DFT results

r²SCAN predicts that cubic perovskite lead hafnium oxide has an energy per atom referenced to the P4mm structure of 24.13 meV atom⁻¹.

PBEsol predicts that cubic SnTiO3 [Pm-3m] (started as Pmmm) has an energy per atom referenced to the P4mm structure of 75.42 meV atom⁻¹.

MACE-MPA-0+D3(BJ) (machine-learned potential) predicts that magnesium metagermanate ilmenite has an energy per atom referenced to the P4mm structure of -297.3 meV atom⁻¹.

r²SCAN gives strontium titanium trioxide [No. 38] an energy per atom referenced to the P4mm structure of 0.000 meV atom⁻¹.